GLLB-SC run on ordered BaTe0.5S0.5 [P4/mmm, #123] finished: average electron effective mass = 0.38 m₀
rev-vdW-DF2 run on CdSiCl6 [R3, #146] finished: average electron effective mass = 0.65 m₀
PBEsol run on CdIn2S4 [Ama2, #40] finished: average electron effective mass = 0.17 m₀; vs measured: CdIn2S4 (Fd-3m): electron mass 0.17 m_e (Faraday effect)
SCAN run on SnGeSe3S, sheet finished: average electron effective mass = 0.36 m₀
PBE+D3(BJ) run on SnPtS4 [C2/m, #12] finished: average electron effective mass = 0.40 m₀
optB88-vdW run on Ti2CO2 [I-4m2] finished: average electron effective mass = 0.72 m₀
r2SCAN run on Rh2O3(II)-type In2O3 finished: average electron effective mass = 0.17 m₀; vs measured: In2O3 (cubic, Ia-3): electron mass 0.3 m_e
PBE+D3 run on In2SeS [P-3m1] finished: average electron effective mass = 0.10 m₀
LDA run on AgCuClBr [P3m1] (remark: doubtful: the gap is so narrow that the bands may be inverted) finished: average electron effective mass = 0.12 m₀
LDA run on InGaSSe [R3m, #160] finished: average electron effective mass = 0.10 m₀
r2SCAN+D3(BJ) run on Al5AsSb4 [R3m] finished: average electron effective mass = 0.16 m₀
PBEsol run on Ga7AlSbP2As5 [Pm] (remark: doubtful: the gap is so narrow that the bands may be inverted) finished: average electron effective mass = 0.04 m₀
RPBE run on Sc3Al2GaN6 [C2/m, #12] finished: average electron effective mass = 0.25 m₀
PBEsol run on CdMgAl4O8 [F-43m] finished: average electron effective mass = 0.34 m₀
PBEsol+U run on LiVF3 [R3c] finished: average electron effective mass = 0.60 m₀
LDA run on CdI2-type HfS2, sheet, 1 layer thick finished: average electron effective mass = 0.40 m₀
LDA run on BeCd4Se2Te3 [Cm, #8] finished: average electron effective mass = 0.07 m₀
PBE run on InAlS3 [R32, #155] finished: average electron effective mass = 0.13 m₀
PBE run on InGa2Se2S [Cm, #8], sheet, 1 layer thick finished: average electron effective mass = 0.20 m₀
PBEsol run on ordered GeTe0.25Se0.75 [R3m, #160] (remark: doubtful: the gap is so narrow that the bands may be inverted) finished: average electron effective mass = 0.37 m₀
r2SCAN run on ScInO3 [Pna2_1, #33] finished: average electron effective mass = 0.38 m₀
r2SCAN+D3(BJ) run on Hf2TiS6 [C2/m, #12], sheet, layer count 2 finished: average electron effective mass = 0.59 m₀
BLYP run on YInSc5N7 [Cm, #8] finished: average electron effective mass = 0.34 m₀
LDA run on Cs2SnBrCl5 [I4mm, #107] finished: average electron effective mass = 0.39 m₀